## AgIn₄GaSe₈ (space group P4̄2m)
r²SCAN+rVV10 results
density: 5.42 g/cm³
energy above competing phases: 10 meV/atom
cohesive energy: 3.35 eV/atom

## V₄AlC₃ MAX phase, (101̄0)-oriented surface
RPBE results
adsorption energy of O by RPBE: -1.639 eV

## Co₃Pt₅ (space group Cmmm), S at an interstitial site
r2SCAN results
binding energy of one added S atom: -2.03 eV
volume that one added S atom takes up: 15.4 Å³
change of the cell's net moment with one S atom added: -1.2 μB

## ordered In₀.₇₅Ga₀.₂₅P (space group I4̄2m)
r²SCAN+rVV10 results
bulk modulus: 75 GPa